Simulation summary

- tetragonal NiAgCu5 (100) (#107), film thickness 3.9 Å: EAM (force field) specific surface energy 1.65 J/m2
- rhombohedral Rb2K2HgP2 (#166), As(P) defect, 1 of 8 replaced: r2SCAN ΔE_sub -0.26 eV
- tetragonal LaCu2BiO2Se2 (#99), Sb(Se) defect (site 2 of 2), 1 of 8 replaced: PBEsol+U (remark: doubtful) total spin magnetic moment of the cell 0.254 μB, maximum local spin moment 0.034 μB
- hexagonal ScNi3Ga2 (10-10) (#194), film thickness 10.5 Å: r2SCAN+rVV10 theoretical bandgap energy 0.00 eV
- monoclinic Hf4Ta4Ga3Si (#3): HISS theoretical bandgap energy 0.00 eV
- rhombohedral Ti2AlC (#160), neutral Al(Ti) defect (site 1 of 2), 64 atoms per supercell, pure elements as reference: PET-OMAD-S (machine-learned potential) E_f 1.75 eV
- orthorhombic Pd3In (#59): r2SCAN unit cell dimension a 4.611 Å, b-axis length 5.812 Å, c-axis lattice parameter 4.774 Å
- Sn4GeTe5 (I4), (100) surface, 14.7 Å film: r2SCAN+SOC EA 3.78 eV
- tetragonal TaNb2Al (#123), Mn(Ta) defect, 1 of 8 replaced: PBEsol ΔE_sub 0.88 eV
- trigonal HfPt4Se10 (#164), neutral Pt(i) defect, 45 atoms per supercell, pure elements as reference: rVV10 E_f 0.99 eV
- monoclinic LaRhSi2 (100) (#11), film thickness 8.8 Å: LDA average DOS within approximately ±0.2 eV of the Fermi level 0.511 states/eV per atom
- monoclinic SnPb5S3TeSe2 (#8): r2SCAN 50th-percentile optical transition energy 2.871 eV, mixing energy relative to SnPb5S3Te3 and SnPb5S3Se3 in the Cm structure 1.238 meV per atom
- tetragonal Y3Zn2Ga (#123), neutral V(Zn) defect, 24-site supercell: r2SCAN average DOS within approximately ±0.4 eV of the Fermi level 0.742 states/eV per atom
- cubic TiCoNiZn (#216), Ir(Co) defect, 1 of 8 replaced: PBEsol unit cell dimension a 5.784 Å, ⟨dNN⟩ (dopant site, 8-fold coordination) 2.563 Å, ΔV/V (per-atom volumes) 1.400 %
- triclinic Ga7P2As3Sb2 (#1), neutral V(As) defect (site 3 of 3), 28 atoms per supercell, pure elements as reference: PBEsol E_f 2.83 eV
- hexagonal NiCo2Ge2 (11-20) (#187), film thickness 7.7 Å: HSE06 (remark: not the ground state) average DOS within approximately ±0.2 eV of the Fermi level 0.257 states/eV per atom, spin polarisation of the electronic states near the Fermi level 30.05 %, maximum local spin moment 1.916 μB
- tetragonal MnFeHfSi2 (#119): r2SCAN average DOS within approximately ±0.2 eV of the Fermi level 0.434 states/eV per atom, spin polarisation of the electronic states near the Fermi level -16.47 %, maximum local spin moment 2.565 μB
- tetragonal SnSe (#139), Br(Se) defect, 1 of 18 replaced: HSE06 ΔE_sub 0.29 eV
- orthorhombic Mg4Cd5HgTe10 (#21): r2SCAN theoretical bandgap energy 1.57 eV
- Nb4V2C3, (10-10)-oriented slab, approximately 9 Å in thickness, {11-20}-oriented in the parent hexagonal frame, tantalum in place of the outermost niobium: r2SCAN (remark: doubtful) work function Φ 3.54 eV
- orthorhombic ZrP2O7 (#58): HSE03 theoretical min. direct gap 5.780 eV
- rhombohedral Y3SnC (#166), S(C) defect, 1 of 7 replaced: LDA (remark: doubtful: it includes the strain energy of another functional's geometry) ΔE_sub -2.12 eV
- Cu3AgHg2Si2Se4Te4 (C2): r2SCAN avg. distance from Cu to its 4 NNs 2.540 Å, avg. distance from Ag to its 4 NNs 2.682 Å
- monoclinic La2Zr2GeO9 (#12), F(O) defect (site 7 of 7), 1 of 18 replaced: AM05 (remark: doubtful: it includes the strain energy of another functional's geometry) ΔE_sub 0.84 eV